[HSE06-D3(BJ)//r2SCAN+rVV10 with a CCSD(T) cluster correction] α-cristobalite SiO2(101) with 4.9 NH2 per 100 Å², etch step (*O)3SiF + HF(g) + NH3(g) → (*O)2SiF2 + *OH + NH3(g) (HF breaking the Si-O back bond, with NH3 as the proton's relay), 1.63 nm² surface cell (remark: r2SCAN+rVV10 missed its lab check on barriers; the surface is metastable, as it has a lower form): Ea (from the adsorbed state) = 0.90 eV, barrier height relative to the separated reactants = -0.13 eV, reverse barrier from an intermediate = 0.26 eV
[rev-vdW-DF2//r2SCAN+rVV10] clean Si(001)-(2×1) apart from the reaction site, reaction Ga(CH3)2* → GaCH3* + CH3* (decomposition of an adsorbed fragment; the group's CH3 moves to a surface Si atom that is three or more bonds from its site, and its Ga atom bonds to a surface Si atom that is two bonds from its site) at the two atoms of one dimer (Si-Ga(CH3)2 and Si-CH3), 2.36 nm² surface cell (remark: r2SCAN+rVV10 missed its lab check on barriers; a state with two lone dangling bonds may have a lower, spin-polarized form; the reference surface relaxed to a lower form): activation energy barrier (Ea) = 0.19 eV, reverse barrier = 1.06 eV